Computed values

Within GFN1-xTB (tight binding), GeSi3 (space group Imm2) ((010) in-plane biaxial strain of +1.5%, no out-of-plane cell relaxation) is found to have an energy relative to the unstrained cell of 5.898 meV/atom and a mean in-plane stress, positive in tension of 2.671 GPa.

TiNbN2 (space group P-6m2) (+3% uniaxial strain along [0001], other dimensions held) was studied in PET-OMAD-S (machine-learned potential), where its energy relative to the unstrained cell equals 14.01 meV/atom and its uniaxial stress, positive in tension equals 15.02 GPa.